| formula | symmetry | case | functional | remark | result |
|---|---|---|---|---|---|
| c-BN | - | silicon on the boron site paired with a vacancy on the boron sublattice | DFT-HSE06 | another spin is within 0.1 eV | spin magnetic moment in the +1 charge state 3 Bohr magnetons |
| diamond cubic Si | No. 227 | substitutional platinum impurity | DFT-HSE06 | - | spin magnetic moment in the +2 charge state 0 Bohr magnetons; spin magnetic moment in the +1 charge state 1 Bohr magnetons |